Computed values

Crystal & Space group & System & Functional & Remark & Result \\
\hline
Fe(110) with an adatom & - & reaction FeCl2* + pyridine(g) → FeCl2(py)* (py = pyridine) at the added Fe atom (originally bonded to 4 Fe), 1.44 nm² cell & rev-vdW-DF2//r²SCAN+rVV10 & not checked against measurements; a state may be metastable & reaction energy of the ligand's uptake -2.84 eV \\
aqueous oxidation of the Si-H bond of Si-H at a corner of a ten-atom cage cut from silicon and capped with H, as on a (111) face (a cluster model of silicon) by H2O2 with NH3 & - & 3 further explicit waters, etchant at 1 mol/L, its parts already together, multistep oxidation & PBE0-D3(BJ)/SMD//B3LYP-D4 & this method missed its lab check & effective activation Gibbs energy at 25 °C (maximum rise above the lowest preceding minimum, reactants included) 100.1 kJ mol⁻¹; lg(k/s⁻¹) per bond from Eyring theory at 25 °C and c(preassociated etchant) = 1 mol/L -4.7 \\
amorphous In-Ga-Zn oxide (In:Ga:Zn = 1:4:1) & - & O atom (of a hydroxyl; neighbours Ga at 1.85 Å (which has 4 O), In at 2.22 Å (6 O); H at 0.969 Å; 0.97 Å from the defect) at interstitial H (charge +1; as a hydroxyl; nearest metals Ga at 2.5 Å, In at 2.7 Å, Ga at 2.8 Å, In at 3.1 Å and Ga at 3.2 Å) & r²SCAN with a full core hole & such values missed their lab check; a learned potential made the glass & ΔE_onset (O K-edge XAS, relative to the same atom without the defect) 2.17 eV; O K-edge NEXAFS centroid shift referenced to the same atom without the defect 0.90 eV \\
HNMe2 adsorbed on graphite(0001) & - & coverage 0.77 per nm², intact & rev-vdW-DF2//r²SCAN+rVV10 & - & electronic adsorption energy ΔE_ads, exothermic negative -0.32 eV \\
C_Si near the interface of SiO2 on polar 4H-SiC faces, structure model 3 & - & 5.8 Å into the 4H-SiC from interface 1, the Si face, (0001), of 4H-SiC against SiO2, at a site bonded to 4 C & DFT-r2SCAN & one site in one model; the same calculation in HSE06 missed its lab check & effective U for charge state 0 3.97 eV \\
beta-Ga2O3 & #12 & Sr substitutional on Ga (Sr(Ga)), on the Ga site with 6 O neighbours at a mean 2.00 Å, net spin 2 μB at charge +1 and 1 μB at charge 0, in a metastable form at charge 0 & DD-r²SCAN & the same atoms are lower as another defect; the host also self-traps holes; such barriers missed their lab check, and real ones can be far lower & ΔE_b for h⁺ capture (Marcus), initial charge state 0 0.00 eV \\
pristine m-ZrO2(-111) surface & - & band of the Hf-O stretch of O bonded to Hf and two Zr (mixed with the skeletal bend at Zr bonded to seven O; one mode per cell) at the reacting site after the step HfCl4 → HfCl3* + Cl*, 1.3 nm² cell & DFT-PBEsol & not checked against measurements; the product may have lower forms & integrated IR absorption intensity per cell, polarised along the surface normal 100 km/mol \\
clean c-TaN(100) with a distorted structure & - & Zr atom (bonded to 4 N, and to N of the surface) of intact adsorbed Zr(NEtMe)4, coverage 0.65 per nm² & r²SCAN ΔSCF on r²SCAN+rVV10 geometries & not checked against measurements; the thin slab distorts; the surface is metastable, as it has a lower form; the slab is probably too thin, so it may be 0.4 eV off; less sure for a transition metal in a compound & core-level Zr 3d5/2 binding-energy shift (relative to Zr bonded to 4 N in gaseous Zr(NEtMe)4, after adding the adsorbate-free surface's work function) -1.34 eV; initial-state part of the Zr 3d5/2 shift (relative to Zr bonded to 4 N in gaseous Zr(NEtMe)4, after adding the adsorbate-free surface's work function) 1.53 eV; final-state (screening) part of the Zr 3d5/2 shift (relative to Zr bonded to 4 N in gaseous Zr(NEtMe)4, after adding the adsorbate-free surface's work function) -2.87 eV \\
amorphous In-Zn oxide (In:Zn = 2:1) & - & O atom (bonded to 3 In and 2 Zn; to 3 In and 1 Zn without the defect; 2.77 Å from the defect) at an O vacancy holding two H (charge +2; as one H on metal and a hydroxyl; the missing O was bonded to 2 In and 2 Zn; nearest metals Zn at 2.2 Å, In at 2.2 Å, Zn at 2.3 Å, In at 2.6 Å and In at 2.9 Å) & DFT-r2SCAN & such values missed their lab check; a learned potential made the glass; includes a lasting rearrangement of the glass & ¹⁷O quadrupolar coupling constant C_Q -1.27 MHz; asymmetry parameter of the nuclear quadrupole interaction 0.83 \\
MgAl2O4 & Fd-3m & spinel structure, in shear on (111) along [-1-12], other stresses relaxed & DFT-r2SCAN & - & G (small strain) 78 GPa \\
amorphous ternary oxide containing indium and zinc in a mole ratio of 5 to 1 & - & O atom (bonded to 3 In; 3.63 Å from the defect) at an O vacancy holding two H (charge +2; as one H on metal and a hydroxyl; the missing O was bonded to 2 In and 1 Zn; nearest metals Zn at 1.9 Å, In at 2.3 Å, In at 2.5 Å, Zn at 2.7 Å and In at 3.4 Å) & LAK on r²SCAN geometries & such values missed their lab check; a learned potential made the glass & ¹⁷O quadrupolar coupling constant C_Q 2.35 MHz \\
(10-10) surface of β-Si3N4 terminated by NH2 (4.5 nm⁻²) and NH (4.5 nm⁻²) & - & etch step (*N)SiF3 + HCl(g) → *NH + SiClF3(g) (HCl breaking the last Si-N back bond; once the site has reacted with 2 HF; the site also has a dative bond to *NH2), 1.32 nm² cell & r²SCAN+rVV10 & not checked against measurements & ΔE_rxn with reactants and products at infinite separation 0.13 eV \\
AlN(0001), with three F for every four top Al atoms & - & surface Al atom (bonded to F and 3 N; 1.7 Å below the adsorbate-free surface's top heavy atom; one of 2 alike) beside intact adsorbed MoO2Cl2, coverage 1.00 per nm² & r²SCAN on r²SCAN+rVV10 geometries & the slab has an unscreened polarization field; a bond of the surface opens & ground-state QTAIM charge of Al 2.43 e; q_Bader(Al) with the core hole (hole charge included) 2.78 e; difference between the highest and lowest initial-state Al 2p3/2 shifts of like atoms 0.10 eV \\
OH-terminated α-cristobalite SiO2(101) with 4.9 single Si-OH groups per nm² & - & band of the antisymmetric C-H stretch of CH3 bonded to In (4 modes per cell) at the reacting site after the step O-SiMe3* + InMe3 → O-InMe2* + SiMe4 (earlier: SiMe3(NMe2) binds at O-H and loses NMe2 as HNMe2), 1.6 nm² cell & r²SCAN+rVV10 & such values missed their lab check in r2SCAN+rVV10; the product may have lower forms & harmonic vibrational frequency (intensity-weighted average) 3130 cm-1; Morse estimate of the anharmonic vibrational wave number 3002 cm-1; harmonic frequency with H replaced by D 2317 cm-1 \\
N on Te's site beside N on Te's site in the same plane in free-standing monolayer 2H-MoTe2 & - & - & r²SCAN+rVV10 & not checked against measurements & binding energy of the complex (positive means attraction) for neutral pair from neutral constituents 0.18 eV \\
gaseous Zr2(NMe2)8 in the saturated vapor over solid Zr2(NMe2)8 & - & molecular crystal, space group C2/c, 2 formula units per primitive cell, hypothetical packing copied from the Hf analogue & r²SCAN-D4//rev-vdW-DF2 & the same calculation in rev-vdW-DF2 missed its lab check on differences between like compounds; melting and decomposition are ignored; this method overstates metal-organics' vapor pressures, on average over tenfold; a very soft mode may overstate the entropy and pressure & vapor mole fraction y_i at P_sat = 1 Torr 1.4e-09 \\
amorphous In-Ga-Zn oxide (In:Ga:Zn = 1:2:1) & - & O atom (bonded to 3 Ga and 1 Zn at 1.94 to 2.06 Å), defect-free, quenched sample 8 & LAK on r²SCAN geometries & such values missed their lab check; a learned potential made the glass & ¹⁷O quadrupolar coupling constant C_Q 2.82 MHz \\
an extra Mo atom in amorphous TiSi2O6 & - & Fermi level at mid-gap & DD-PBE0 on r²SCAN geometries & not checked against measurements; a learned potential made the glass; a higher charge may be more stable & thermodynamically stable charge state 3 e \\
NH2 adsorbed on the Ir (100) facet & - & - & RPBE//rev-vdW-DF2 & the same calculation in rev-vdW-DF2 missed its lab check & formation energy (reference species: NH3(g), H2(g)) -0.54 eV \\
α-Al2O3 & #167 & P substitutional on O (P(O)), charge 0, C2 symmetry & HSE06 at r²SCAN's lattice & - & interatomic distance d_P–Al from the defect P, averaged over 2 adjacent Al atoms 2.108 angstrom \\
MoSi2 & #139 & O in an interstitial position (O(i)), most stable site, O next to 2 Si and 2 Mo & DFT-r2SCAN & - & Bader charge on O -1.64 e; O Bader volume 8.8 Å3 \\
free-standing rock-salt (Fm-3m) GaN(110) slab with 10 cation layers & - & 2×2 cell, with 5 H2O taken up on each face per 50 Å² cell & PBEsol on r²SCAN+rVV10 geometries & not checked against measurements; sensitive to the arrangement of H & absolute value of the vacuum-level discontinuity across the film 0.02 eV \\
a 4-atom Sn cluster on monolayer 1T-SnS2 & - & lowest form found, unreacted with the surface & DFT-PBEsol & the same calculation in r2SCAN+rVV10 missed its lab check & binding energy per atom relative to isolated adatoms (positive = bound) 0.10 eV; energy to remove one atom from the cluster as an isolated adatom 0.36 eV; energy cost of dividing into two surface-bound clusters with 2 and 2 atoms 0.73 eV \\
zinc-blende GaAs & F-43m & interstitial As, net spin 0 μB at charge +1 and 1 μB at charge 0, in a metastable form at charge +1 & HISS & such barriers missed their lab check, and real ones can be far lower & classical hole trapping barrier from configuration-coordinate potential energy curves, defect charge 0 before capture 0.07 eV; ΔE_b for h⁺ capture (Marcus), initial charge state 0 0.05 eV \\